DFT results

1. AgCuAl [Imm2], (0 1 0) surface plane, 4.8 Å film: DFT (PBE) density of states within about 0.2 eV of the Fermi level 0.350 states/eV per atom
2. Pd$_3$PtTe$_4$ [P$\bar{3}$m1], (10$\bar{1}$0) surface plane, 3.6 Å film: DFT (PBE) (remark: doubtful) density of states within about 0.2 eV of the Fermi level 0.437 states/eV per atom
3. ThCr2Si2-type BaPd$_2$As$_2$ [I4/mmm], (1 0 0) surface plane, 8.9 Å film: LDA+SOC density of states within about 0.2 eV of the Fermi level 0.411 states/eV per atom
4. NiCu$_5$ [Cmmm], (0 1 0) surface plane, 21.2 Å film: optB88-vdW density of states within about 0.2 eV of the Fermi level 0.384 states/eV per atom
5. NbWMo [Fmm2]: DFT (PBE) density of states within about 0.2 eV of the Fermi level 0.481 states/eV per atom, mean Fermi velocity 8.103 10⁵ m/s
6. Co$_3$Pd [Imm2], (1 0 0) surface plane, 7.7 Å film: DFT (r2SCAN) density of states within about 0.2 eV of the Fermi level 0.733 states/eV per atom, spin polarisation near the Fermi level -73.88 %, largest spin moment on one atom 2.109 μB
7. ilmenite cobalt titanate, (0001) surface plane, 9.2 Å film: WC density of states within about 0.2 eV of the Fermi level 0.653 states/eV per atom, spin polarisation near the Fermi level -100 %, largest spin moment on one atom 2.511 μB
8. Hf$_4$NbC$_5$ [I4/mmm], (1 1 0) surface plane, 4.6 Å film: DFT (PBEsol) density of states within about 0.2 eV of the Fermi level 0.247 states/eV per atom
9. TiNbO$_4$ [Cmmm], (0 1 0) surface plane, 6.8 Å film: DFT (PBEsol) density of states within about 0.2 eV of the Fermi level 0.679 states/eV per atom
10. Te [Pm-3m], (001) surface, 16.0 Å film: DFT (PBEsol) density of states within about 0.2 eV of the Fermi level 0.620 states/eV per atom
11. PtSeTe [P3m1], free-standing 2D crystal, 4 layers: DFT (r2SCAN) density of states within about 0.2 eV of the Fermi level 0.275 states/eV per atom
12. MoRu$_3$ [P6$_3$/mmc], (0001) surface plane, 4.3 Å film: DFT (PBE) density of states within about 0.2 eV of the Fermi level 1.141 states/eV per atom
13. TiMo [Cmmm], (0 1 0) surface plane, 9.2 Å film: DFT (PBEsol) density of states within about 0.2 eV of the Fermi level 1.116 states/eV per atom
14. niobium (Nb), (110)-oriented slab, about 12 Å thick, with Fe for the outermost Nb: DFT (PBE) density of states within about 0.2 eV of the Fermi level 1.435 states/eV per atom, spin polarisation near the Fermi level -30.15 %, largest spin moment on one atom 2.455 μB
15. SrCu$_2$Ga [R$\bar{3}$m], (11$\bar{2}$0) surface plane, 4.2 Å film: PBE+D4 density of states within about 0.2 eV of the Fermi level 0.833 states/eV per atom
16. MoWSi4 [P4/nmm], (100) surface, 9.7 Å film: DFT (PBE) density of states within about 0.2 eV of the Fermi level 0.504 states/eV per atom
17. Hf2Si [I4/mcm]: revPBE density of states within about 0.2 eV of the Fermi level 0.397 states/eV per atom
18. Mo4Ag [Fmmm], (010) surface, 4.4 Å film: DFT (PBE) density of states within about 0.2 eV of the Fermi level 0.775 states/eV per atom
19. FeCo3, (001) film, about 8 Å thick ({111} on the underlying cubic axes), with Mn for the outermost Fe: vdW-DF-cx density of states within about 0.2 eV of the Fermi level 1.362 states/eV per atom, spin polarisation near the Fermi level -22.58 %, largest spin moment on one atom 2.880 μB
20. L12 Pt$_3$Ni: DFT (PBE) (remark: not the ground state) density of states within about 0.2 eV of the Fermi level 1.635 states/eV per atom, mean Fermi velocity 2.904 10⁵ m/s, spin polarisation near the Fermi level -45.61 %, largest spin moment on one atom 0.812 μB
21. palladium monosilicide (PdSi) [P2$_1$3], (0 0 1) surface plane, 7.2 Å film: DFT (PBEsol) density of states within about 0.2 eV of the Fermi level 0.327 states/eV per atom
22. Ta$_2$Nb$_2$CN$_3$ [C2/m], (0 1 0) surface plane, 4.5 Å film: DFT (PBE) density of states within about 0.2 eV of the Fermi level 0.657 states/eV per atom
23. YGaPb [P$\bar{6}$2m]: DFT (PBEsol) (remark: doubtful) density of states within about 0.2 eV of the Fermi level 0.514 states/eV per atom
24. TaWMo$_2$ [Fm$\bar{3}$m], (1 1 0) surface plane, 6.8 Å film: DFT (PBEsol) density of states within about 0.2 eV of the Fermi level 1.099 states/eV per atom
25. fluorite-type cobalt disilicide, (1 1 1) surface plane, 9.3 Å film: DFT (PBEsol) density of states within about 0.2 eV of the Fermi level 0.687 states/eV per atom
26. Ti2HgSn [Pmmm], (110) surface, 7.3 Å film: DFT (LDA) density of states within about 0.2 eV of the Fermi level 1.329 states/eV per atom
27. IrCuAl$_2$ [Cmme]: DFT (PBEsol) density of states within about 0.2 eV of the Fermi level 0.083 states/eV per atom
28. HfTiN$_2$ [P4/nmm], (1 0 0) surface plane, 9.4 Å film: DFT (PBE) density of states within about 0.2 eV of the Fermi level 0.369 states/eV per atom
29. Ta2NbAl9 [C2/m], (100) surface, 4.2 Å film: WC density of states within about 0.2 eV of the Fermi level 1.117 states/eV per atom
30. HfMoCN [P3m1], (11$\bar{2}$0) surface plane, 5.9 Å film: DFT (r2SCAN) density of states within about 0.2 eV of the Fermi level 0.565 states/eV per atom
31. fcc nickel hydride, (1 1 0) surface plane, 3.9 Å film: DFT (r2SCAN) density of states within about 0.2 eV of the Fermi level 0.922 states/eV per atom
32. FeCo$_4$ [C2/m]: DFT (PBEsol) density of states within about 0.2 eV of the Fermi level 1.004 states/eV per atom, spin polarisation near the Fermi level -65.37 %, largest spin moment on one atom 2.480 μB